Simulation summary

HSE06 gives K8Zn4Ge4O15 (space group P21) a calculated least direct gap of 4.14 eV. HSE06 predicts that BaCaGa4O8 (space group Imm2) has a calculated least direct gap of 4.89 eV.